{"compound": "amorphous indium gallium oxide with an atomic In:Ga ratio of 2:1", "system": "O atom (bonded to 3 In; 3.23 Å from the defect) at two interstitial H from a split H2 (charge 0; as one H on metal and a hydroxyl; the metals nearest to either H are In at 1.7 Å, Ga at 2.5 Å, In at 2.7 Å, In at 2.8 Å and In at 3.0 Å)", "method": "r2SCAN", "remark": "not checked against measurements; a learned potential made the glass; with the core hole its sign may differ", "ΔE_B(O 1s, initial state) with respect to the pristine-film O average [eV]": -0.32, "initial-state contribution to the O 1s binding energy shift, referenced to the same atom with no defect present [eV]": 0.14}
{"compound": "a-InGaZnO (In:Ga:Zn = 10:1:1)", "system": "O atom (neighbours Ga at 1.98 Å (which has 4 O), In at 2.10 Å (5 O), Zn at 2.11 Å (4 O); 2.47 Å from the defect) at an O vacancy holding one H (charge +1; as H on metal; the missing O was bonded to 1 In, 1 Ga and 1 Zn; nearest metals Ga at 1.8 Å, Zn at 2.0 Å, In at 2.2 Å, In at 3.3 Å and In at 3.7 Å)", "method": "r2SCAN", "remark": "not checked against measurements; a learned potential made the glass; the structure isn't a minimum in HSE06; without the cell's charged background, about 0.2 eV higher per unit of positive charge; with the core hole its sign may differ", "ΔE_B(O 1s, initial state) with respect to the pristine-film O average [eV]": 0.22, "initial-state contribution to the O 1s binding energy shift, referenced to the same atom with no defect present [eV]": 0.34}
{"compound": "a-InGaZnO (In:Ga:Zn = 2:1:3)", "system": "O atom (bonded to 1 In, 1 Ga and 2 Zn; 3.45 Å from the defect) at an O vacancy (charge 0; the missing O was bonded to 2 In and 1 Zn; nearest metals In at 1.7 Å, In at 2.2 Å, Zn at 2.4 Å, In at 3.0 Å and In at 3.1 Å)", "method": "r2SCAN", "remark": "not checked against measurements; a learned potential made the glass; with the core hole its sign may differ", "ΔE_B(O 1s, initial state) with respect to the pristine-film O average [eV]": 0.38, "initial-state contribution to the O 1s binding energy shift, referenced to the same atom with no defect present [eV]": -0.19}
{"compound": "amorphous indium gallium oxide with an atomic In:Ga ratio of 3:1", "system": "O atom (bonded to 3 In and 1 Ga; 2.90 Å from the defect) (the higher in shift of 2 such) at an O vacancy (charge 0; the missing O was bonded to 3 In and 1 Ga; nearest metals Ga at 1.6 Å, In at 2.0 Å, In at 2.3 Å, In at 2.7 Å and Ga at 3.4 Å)", "method": "r2SCAN", "remark": "not checked against measurements; a learned potential made the glass; it may ionize in a larger cell; with the core hole its sign may differ", "ΔE_B(O 1s, initial state) with respect to the pristine-film O average [eV]": -0.09, "initial-state contribution to the O 1s binding energy shift, referenced to the same atom with no defect present [eV]": 0.05}
{"compound": "a-InGaZnO (In:Ga:Zn = 1:1:4)", "system": "O atom (bonded to 1 In, 1 Ga and 2 Zn; 2.95 Å from the defect) at an O vacancy holding two H (charge 0; as two H on metals; the missing O was bonded to 1 In, 1 Ga and 2 Zn; nearest metals Ga at 1.8 Å, Zn at 2.1 Å, In at 2.4 Å, Zn at 2.6 Å and Ga at 3.3 Å)", "method": "r2SCAN", "remark": "not checked against measurements; a learned potential made the glass; with the core hole its sign may differ", "ΔE_B(O 1s, initial state) with respect to the pristine-film O average [eV]": 0.41, "initial-state contribution to the O 1s binding energy shift, referenced to the same atom with no defect present [eV]": 0.11}
{"compound": "amorphous indium gallium oxide with an atomic In:Ga ratio of 1:2", "system": "O atom (bonded to 1 In and 2 Ga; 3.88 Å from the defect) (the lower in shift of 2 such) at an O vacancy holding two H (charge +2; as one H on metal and a hydroxyl; the missing O was bonded to 2 Ga; nearest metals Ga at 1.8 Å, Ga at 2.0 Å, Ga at 2.7 Å, In at 3.3 Å and In at 3.5 Å)", "method": "r2SCAN", "remark": "not checked against measurements; a learned potential made the glass; without the cell's charged background, about 0.2 eV higher per unit of positive charge; with the core hole its sign may differ", "ΔE_B(O 1s, initial state) with respect to the pristine-film O average [eV]": -0.06, "initial-state contribution to the O 1s binding energy shift, referenced to the same atom with no defect present [eV]": 0.14}
{"compound": "amorphous Ga-Zn oxide (Ga:Zn = 2:1)", "system": "O atom (bonded to 3 Ga; 2.80 Å from the defect) at interstitial H (charge -1; as a hydroxyl; nearest metals Ga at 2.2 Å, Ga at 2.2 Å, Zn at 2.4 Å, Ga at 2.9 Å and Ga at 3.1 Å)", "method": "r2SCAN", "remark": "not checked against measurements; a learned potential made the glass; metals trap two of the electrons; without the cell's charged background, about 0.2 eV higher per unit of positive charge; with the core hole its sign may differ", "ΔE_B(O 1s, initial state) with respect to the pristine-film O average [eV]": 0.33, "initial-state contribution to the O 1s binding energy shift, referenced to the same atom with no defect present [eV]": -0.74}
{"compound": "a-InGaZnO (In:Ga:Zn = 3:2:1)", "system": "O atom (bonded to 3 In; 3.19 Å from the defect) at interstitial H (charge -1; as H on metal; nearest metals Zn at 1.7 Å, In at 2.0 Å, Ga at 3.0 Å, In at 3.3 Å and Zn at 3.4 Å)", "method": "r2SCAN", "remark": "not checked against measurements; a learned potential made the glass; usually not the lowest form at this charge; includes a lasting rearrangement of the glass; without the cell's charged background, about 0.2 eV higher per unit of positive charge; with the core hole its sign may differ", "ΔE_B(O 1s, initial state) with respect to the pristine-film O average [eV]": -0.18, "initial-state contribution to the O 1s binding energy shift, referenced to the same atom with no defect present [eV]": -0.03}